{"compound": "InGaZnO4 quenched into the amorphous state at 3 K ps⁻¹", "system": "O atom (neighbours Ga at 1.84 Å (which has 4 O), In at 2.04 Å (4 O), Zn at 2.05 Å (4 O); 2.81 Å from the defect) at an O vacancy (charge +1; the missing O was bonded to 3 In; nearest metals In at 2.1 Å, In at 2.2 Å, In at 2.3 Å, Zn at 2.9 Å and Ga at 3.4 Å)", "method": "HSE06 on r2SCAN geometries", "remark": "not checked against measurements; a learned potential made the glass; this form is never the stable one in HSE06", "¹⁷O isotropic hyperfine coupling constant [MHz]": -54.2, "oxygen-17 principal hyperfine parameter A of smallest magnitude [MHz]": -44.8, "intermediate-magnitude principal value of the ¹⁷O hyperfine tensor [MHz]": -45.3, "¹⁷O hyperfine principal value (largest in magnitude) [MHz]": -72.4}
{"compound": "amorphous 3:1:1 indium-gallium-zinc oxide", "system": "O atom (neighbours Zn at 2.03 Å (which has 4 O), Ga at 2.14 Å (4 O), In at 2.20 Å (4 O), In at 2.26 Å (6 O); 2.7 Å from the defect) at an O vacancy (charge +1; the missing O was bonded to 2 In and 1 Ga; nearest metals Ga at 1.8 Å, In at 2.0 Å, In at 2.9 Å, In at 3.3 Å and Zn at 3.3 Å)", "method": "r2SCAN", "remark": "not checked against measurements; a learned potential made the glass; this form is never the stable one in HSE06", "¹⁷O isotropic hyperfine coupling constant [MHz]": -162, "oxygen-17 principal hyperfine parameter A of smallest magnitude [MHz]": -141, "intermediate-magnitude principal value of the ¹⁷O hyperfine tensor [MHz]": -143, "¹⁷O hyperfine principal value (largest in magnitude) [MHz]": -202}
{"compound": "amorphous In-Zn mixed oxide with a molar In-to-Zn ratio of 2:1", "system": "O atom (neighbours Zn at 1.91 Å (which has 5 O), Zn at 1.94 Å (4 O), In at 2.15 Å (4 O); 2.87 Å from the defect) at an O vacancy (charge +1; the missing O was bonded to 3 In; nearest metals In at 1.5 Å, In at 1.9 Å, In at 3.4 Å, Zn at 3.5 Å and In at 3.5 Å)", "method": "LAK on r2SCAN geometries", "remark": "not checked against measurements; a learned potential made the glass; it may ionize in a larger cell; this form is never the stable one in HSE06", "¹⁷O isotropic hyperfine coupling constant [MHz]": -45.2, "oxygen-17 principal hyperfine parameter A of smallest magnitude [MHz]": -35.0, "intermediate-magnitude principal value of the ¹⁷O hyperfine tensor [MHz]": -35.1, "¹⁷O hyperfine principal value (largest in magnitude) [MHz]": -65.6}
{"compound": "amorphous 1:3:6 indium-gallium-zinc oxide", "system": "O atom (neighbours Ga at 1.85 Å (which has 4 O), Zn at 2.02 Å (4 O), In at 2.23 Å (5 O); 2.41 Å from the defect) at an O vacancy (charge +1; the missing O was bonded to 1 In, 2 Ga and 1 Zn; nearest metals Ga at 1.7 Å, Zn at 1.9 Å, In at 2.5 Å, Ga at 2.7 Å and Ga at 3.0 Å)", "method": "LAK on r2SCAN geometries", "remark": "not checked against measurements; a learned potential made the glass; it may ionize in a larger cell; this form is never the stable one in HSE06", "¹⁷O isotropic hyperfine coupling constant [MHz]": -51.1, "oxygen-17 principal hyperfine parameter A of smallest magnitude [MHz]": -46.8, "intermediate-magnitude principal value of the ¹⁷O hyperfine tensor [MHz]": -47.2, "¹⁷O hyperfine principal value (largest in magnitude) [MHz]": -59.4}
{"compound": "amorphous In-Ga oxide (In:Ga = 1:1)", "system": "O atom (neighbours Ga at 1.95 Å (which has 5 O), In at 2.03 Å (3 O), In at 2.17 Å (5 O); 2.75 Å from the defect) at an O vacancy (charge +1; the missing O was bonded to 1 In and 2 Ga; nearest metals In at 1.5 Å, Ga at 1.8 Å, Ga at 3.5 Å, Ga at 3.5 Å and In at 3.5 Å)", "method": "HSE06 on r2SCAN geometries", "remark": "not checked against measurements; a learned potential made the glass; this form is never the stable one in HSE06", "¹⁷O isotropic hyperfine coupling constant [MHz]": -27.2, "oxygen-17 principal hyperfine parameter A of smallest magnitude [MHz]": -16.1, "intermediate-magnitude principal value of the ¹⁷O hyperfine tensor [MHz]": -17.0, "¹⁷O hyperfine principal value (largest in magnitude) [MHz]": -48.4}
{"compound": "amorphous Ga-Zn mixed oxide with a molar Ga-to-Zn ratio of 2:1", "system": "O atom (neighbours Ga at 1.84 Å (which has 3 O), Ga at 1.87 Å (4 O), Zn at 1.91 Å (4 O); 2.87 Å from the defect) at an O vacancy (charge +1; the missing O was bonded to 2 Ga and 1 Zn; nearest metals Ga at 1.7 Å, Ga at 1.8 Å, Zn at 2.2 Å, Zn at 3.0 Å and Ga at 3.0 Å)", "method": "LAK on r2SCAN geometries", "remark": "not checked against measurements; a learned potential made the glass; this form is never the stable one in HSE06", "¹⁷O isotropic hyperfine coupling constant [MHz]": -36.0, "oxygen-17 principal hyperfine parameter A of smallest magnitude [MHz]": -26.3, "intermediate-magnitude principal value of the ¹⁷O hyperfine tensor [MHz]": -26.4, "¹⁷O hyperfine principal value (largest in magnitude) [MHz]": -55.2}
{"compound": "amorphous In-Ga-Zn oxide (In:Ga:Zn = 1:1:2)", "system": "O atom (neighbours Ga at 1.81 Å (which has 3 O), Zn at 1.95 Å (4 O), In at 2.03 Å (5 O); 2.79 Å from the defect) at an O vacancy (charge +1; the missing O was bonded to 2 Ga and 1 Zn; nearest metals Ga at 1.9 Å, Zn at 2.6 Å, Ga at 2.9 Å, Zn at 3.1 Å and Zn at 3.2 Å)", "method": "HSE06 on r2SCAN geometries", "remark": "not checked against measurements; a learned potential made the glass; this form is never the stable one in HSE06", "¹⁷O isotropic hyperfine coupling constant [MHz]": -50.0, "oxygen-17 principal hyperfine parameter A of smallest magnitude [MHz]": -39.3, "intermediate-magnitude principal value of the ¹⁷O hyperfine tensor [MHz]": -39.8, "¹⁷O hyperfine principal value (largest in magnitude) [MHz]": -70.9}
{"compound": "amorphous In-Ga mixed oxide with a molar In-to-Ga ratio of 1:2", "system": "O atom (neighbours Ga at 1.81 Å (which has 3 O), Ga at 2.04 Å (5 O), In at 2.19 Å (5 O); 2.83 Å from the defect) at an O vacancy (charge +1; the missing O was bonded to 4 Ga; nearest metals Ga at 1.9 Å, Ga at 2.3 Å, Ga at 2.3 Å, Ga at 2.4 Å and Ga at 3.2 Å)", "method": "LAK on r2SCAN geometries", "remark": "not checked against measurements; a learned potential made the glass; this form is never the stable one in HSE06", "¹⁷O isotropic hyperfine coupling constant [MHz]": -30.4, "oxygen-17 principal hyperfine parameter A of smallest magnitude [MHz]": -16.4, "intermediate-magnitude principal value of the ¹⁷O hyperfine tensor [MHz]": -17.2, "¹⁷O hyperfine principal value (largest in magnitude) [MHz]": -57.5}
{"compound": "amorphous In-Ga-Zn oxide (In:Ga:Zn = 2:1:3)", "system": "O atom (neighbours Zn at 1.93 Å (which has 4 O), Ga at 1.96 Å (6 O), In at 2.16 Å (4 O), Ga at 2.24 Å (5 O); 4.01 Å from the defect) at an O vacancy holding one H (charge 0; as H on metal; the missing O was bonded to 2 In, 1 Ga and 1 Zn; nearest metals Zn at 2.1 Å, In at 2.2 Å, In at 2.2 Å, Ga at 2.2 Å and Zn at 3.4 Å)", "method": "LAK on r2SCAN geometries", "remark": "not checked against measurements; a learned potential made the glass; this form is never the stable one in HSE06", "¹⁷O isotropic hyperfine coupling constant [MHz]": -30.2, "oxygen-17 principal hyperfine parameter A of smallest magnitude [MHz]": -15.1, "intermediate-magnitude principal value of the ¹⁷O hyperfine tensor [MHz]": -15.3, "¹⁷O hyperfine principal value (largest in magnitude) [MHz]": -60.2}
{"compound": "Ga2O3 (amorphous)", "system": "O atom (neighbours Ga at 1.86 Å (which has 4 O), Ga at 1.89 Å (3 O), Ga at 1.90 Å (5 O); 2.91 Å from the defect) at an O vacancy holding one H (charge 0; as H on metal; the missing O was bonded to 3 Ga; nearest metals Ga at 1.7 Å, Ga at 1.8 Å, Ga at 1.9 Å, Ga at 3.3 Å and Ga at 3.3 Å)", "method": "r2SCAN", "remark": "not checked against measurements; a learned potential made the glass; this form is never the stable one in HSE06", "¹⁷O isotropic hyperfine coupling constant [MHz]": -52.6, "oxygen-17 principal hyperfine parameter A of smallest magnitude [MHz]": -43.2, "intermediate-magnitude principal value of the ¹⁷O hyperfine tensor [MHz]": -43.7, "¹⁷O hyperfine principal value (largest in magnitude) [MHz]": -70.9}
{"compound": "amorphous In-Zn mixed oxide with a molar In-to-Zn ratio of 1:2", "system": "O atom (neighbours Zn at 1.96 Å (which has 4 O), In at 2.13 Å (5 O), Zn at 2.18 Å (5 O), In at 2.20 Å (5 O); 2.79 Å from the defect) at an O vacancy (charge +1; the missing O was bonded to 3 In and 2 Zn; nearest metals Zn at 1.8 Å, In at 2.2 Å, In at 2.4 Å, Zn at 2.5 Å and In at 2.7 Å)", "method": "r2SCAN", "remark": "not checked against measurements; a learned potential made the glass; it may ionize in a larger cell; this form is never the stable one in HSE06", "¹⁷O isotropic hyperfine coupling constant [MHz]": -44.3, "oxygen-17 principal hyperfine parameter A of smallest magnitude [MHz]": -37.5, "intermediate-magnitude principal value of the ¹⁷O hyperfine tensor [MHz]": -37.9, "¹⁷O hyperfine principal value (largest in magnitude) [MHz]": -57.5}
{"compound": "amorphous 1:3:2 indium-gallium-zinc oxide", "system": "O atom (neighbours Ga at 1.80 Å (which has 3 O), Zn at 1.95 Å (5 O), Zn at 1.99 Å (4 O); 2.61 Å from the defect) at an O vacancy holding one H (charge 0; as H on metal; the missing O was bonded to 1 In and 3 Ga; nearest metals Ga at 1.7 Å, In at 2.2 Å, Ga at 2.3 Å, Ga at 2.4 Å and Ga at 3.0 Å)", "method": "HSE06 on r2SCAN geometries", "remark": "not checked against measurements; a learned potential made the glass; this form is never the stable one in HSE06", "¹⁷O isotropic hyperfine coupling constant [MHz]": -10.1, "oxygen-17 principal hyperfine parameter A of smallest magnitude [MHz]": -1.6, "intermediate-magnitude principal value of the ¹⁷O hyperfine tensor [MHz]": -1.8, "¹⁷O hyperfine principal value (largest in magnitude) [MHz]": -26.9}